{"formula": "Zn2In2S5", "sg": "R3m", "measured": "band gap = 2.65 eV (IIIa, 77 K, direct, E perpendicular to c, reflection)", "xc": "HSE06+D3(BJ)", "theoretical E_g [eV]": 0.9}
{"formula": "Mg2ZrNi9", "sg": "R-3m", "xc": "vdW-DF2", "density of states N(E) averaged over approximately E_F ± 0.4 eV [states/eV per atom]": 0.991}
{"formula": "MgGa2", "case": "thin (0001)-oriented layer, ~10 Å thick, outermost Ga replaced by Sn", "xc": "LDA (VWN)", "density of states N(E) averaged over approximately E_F ± 0.2 eV [states/eV per atom]": 0.410}
{"formula": "MgPd2Ga", "sg": "Fm-3m", "case": "neutral Pd_Mg center, 32 atoms per supercell", "xc": "DFT (LDA)", "density of states N(E) averaged over approximately E_F ± 0.4 eV [states/eV per atom]": 0.407}
{"formula": "Au3AgSn3", "sg": "R-3", "xc": "hybrid DFT (HSE06)", "density of states N(E) averaged over approximately E_F ± 0.4 eV [states/eV per atom]": 0.305}
{"formula": "Li2PbF6", "sg": "P-31m", "case": "(11-20) slab, 10.1 Å thick film", "xc": "DFT (r2SCAN)", "remark": "doubtful: it includes the strain energy of another functional's geometry", "surface energy γ [J/m²]": 0.9}
{"formula": "Si5CGe4", "sg": "Cm", "case": "(010) slab, 5.6 Å thick film", "xc": "DFT (LDA)", "remark": "doubtful: it includes the strain energy of another functional's geometry", "surface energy γ [J/m²]": 1.3}
{"formula": "TiTaSn", "case": "thin (001)-oriented layer, ~7 Å thick", "xc": "DFT-PBEsol", "lattice constant a [Å]": 3.951, "nearest-neighbor distance averaged over all atoms [Å]": 2.796, "geometric thickness (center to center of the outermost atoms) [Å]": 4.560}